DFT results

When Pb on the Mo site (PbMo) in 2H-MoSe₂ is calculated with r²SCAN+rVV10, the distance from the Pb atom to its nearest neighbour, Se (charge -2) is 2.70 Å and the displacement of the Pb atom from the lattice site (charge -2) is 0.20 Å.